Simulation summary

DFT (r2SCAN) gives Ti₈Ga₄CN₃ (P3̄m1, trigonal) an a of 3.022 Å and a lattice parameter c of 26.53 Å.
DFT (r2SCAN) predicts that an In atom occupying a Ge lattice site in ordered Sn₀.₄Ge₀.₂Si₀.₄ (C2/m, monoclinic) (sublattice concentration 1/6) has an a of 7.244 Å, a b lattice parameter of 4.183 Å, a lattice parameter c of 17.69 Å, a mean dopant–neighbour distance over the 4 closest atoms of 2.673 Å and a relative variation of the volume per atom of 1.249 %.
DFT (r2SCAN) predicts that Ca₂YZn₃ (P4/mmm, tetragonal) has an a of 3.609 Å, a lattice parameter c of 10.93 Å, a ρ of 4.259 g cm⁻³, a mean nearest-neighbor separation of 3.108 Å and a minimum atomic pair distance r_min of 3.065 Å.
DFT (r2SCAN) gives monocalcium silicate-walstromite an a of 6.664 Å, a b lattice parameter of 6.707 Å and a lattice parameter c of 9.286 Å.
DFT-PBEsol predicts that Hf substituting for V (12-fold site) in V5Se4 (I4/m) (1 in 15) has an a of 9.298 Å, a lattice parameter c of 3.258 Å, a mean dopant–neighbour distance over the 12 closest atoms of 2.724 Å and a relative variation of the volume per atom of 2.064 %.
hybrid DFT (HSE06) gives Zr2TiGeO8 (Cmmm) an a of 6.551 Å, a b lattice parameter of 6.667 Å, a lattice parameter c of 6.192 Å, a ρ of 5.293 g cm⁻³, a mean nearest-neighbor separation of 1.945 Å and a minimum atomic pair distance r_min of 1.889 Å.
DFT (r2SCAN) predicts that a Sn atom occupying an As lattice site (site 4 of 8) in ordered In₀.₆₂₅Ga₀.₃₇₅As (Pm, monoclinic) (sublattice concentration 1/16) has an a of 7.312 Å, a b lattice parameter of 4.201 Å, a lattice parameter c of 14.09 Å, a mean dopant–neighbour distance over the 4 closest atoms of 2.732 Å and a relative variation of the volume per atom of 1.571 %.
DFT (r2SCAN) predicts that a Pt atom occupying an Ir lattice site in LaHf₂Ir₂ (I4/mmm, tetragonal) (25% Pt doping) has an a of 4.542 Å, a lattice parameter c of 10.94 Å, a mean dopant–neighbour distance over the 5 closest atoms of 2.694 Å and a relative variation of the volume per atom of 0.663 %.